With r2SCAN meta-GGA, we obtain for substitutional Ag on the Ga site (Ag_Ga) in luzonite Ga0.75Al0.25As in P-43m (ordered alloy) (remark: this charge state isn't settled) a distance from the Ag atom to its nearest neighbour, As (charge 0) of 2.51 Å and a displacement of the Ag atom from the lattice site (charge 0) of 0.08 Å.
With HSE06 hybrid DFT, we obtain for substitutional Ag on the Al site (Ag_Al) in ordered In0.75Al0.25As in P-43m (ordered alloy) a distance from the Ag atom to its nearest neighbour, As (charge 0) of 2.53 Å, a displacement of the Ag atom from the lattice site (charge 0) of 0.08 Å, a distance from the Ag atom to its nearest neighbour, As (charge -1) of 2.55 Å, a displacement of the Ag atom from the lattice site (charge -1) of 0.01 Å, a distance from the Ag atom to its nearest neighbour, As (charge -2) of 2.55 Å and a displacement of the Ag atom from the lattice site (charge -2) of 0.01 Å.
With HSE06 hybrid DFT, we obtain for Ag on Al's site in Ga7AlAs8 in F-43m (an ordered alloy) (remark: this charge state isn't settled) a distance from the Ag atom to its nearest neighbour, As (charge +1) of 2.49 Å and a displacement of the Ag atom from the lattice site (charge +1) of 0.01 Å.